[Cu(C5H10NO2S)(H2O)3]⁺ in aqueous solution, octahedral, doublet, ligand bound by 1 amine N, 1 carboxyl O and 1 thioether S; ligand, in any protonation state: L-methioninate by B3LYP-D4/C-PCM with no outer waters => Cu–N(amine) bond length 1.990 angstrom, Cu-O(carboxy) bond length 2.002 angstrom, bond length from Cu to the ligand's thioether S 2.721 Å, length of the shortest Cu–OH₂ bond 2.033 angstrom, longest Cu–O(aqua) distance 2.432 angstrom